Computed values

ordered Hg₀.₄Cd₀.₄Zn₀.₂Te (C2, #5) by r2SCAN => E_form -0.41 eV atom⁻¹
Be2GeSiP4 (I-4) by r2SCAN => E_form -0.40 eV atom⁻¹
LaZnSbO (P4/nmm, #129) by r2SCAN+rVV10 => E_form -1.96 eV atom⁻¹
Tb₃Au₃Ga₈ (Immm, #71) by r2SCAN => E_form -0.62 eV atom⁻¹
MgTiN₂ (I4₁/amd, #141) by HSE06 => E_form -1.40 eV atom⁻¹
CaCu2Au4 (I4/mmm) by r2SCAN => E_form -0.35 eV atom⁻¹
TbAsO₄ (terbium(III) arsenate) (I4₁/amd, #141) by r2SCAN => E_form -2.64 eV atom⁻¹
Hf₂Sn (P6₃/mmc, #194) by r2SCAN => E_form -0.32 eV atom⁻¹